{"compound": "orthorhombic Hf₀.₅Zr₀.₅O₂ thin film between (111)-oriented TiN electrodes", "system": "Zr atom (bonded to 4 O at 2.20 to 2.29 Å and 1 N at 2.27 Å; bonded to the added N; 2.4 Å into the orthorhombic Hf0.5Zr0.5O2 from the electrode's outer plane that the polarization points towards) at interstitial N (1.4 Å outside the electrode's outer plane that the polarization points towards) in a stack", "method": "PBEsol ΔSCF on r2SCAN geometries", "remark": "atoms' shifts narrowly missed their lab check; one small model of the interface; the stack's own moments are left out; a final state screened by an electron from the metal, up to 1 eV under the poorly screened one; the oxide's binding energies are probably too high", "ΔE_B(Zr 3d) relative to ZrF₄ vapor (solid referred to the Fermi level, vapor to the vacuum level) [eV]": -10.74}